Formula; Space group; Functional; Total energy minus that of the P4mm configuration in which 29% of pairs are unlike [meV atom⁻¹]
CdPb2SnTe4; I4/mmm, tetragonal; PBEsol; -0.649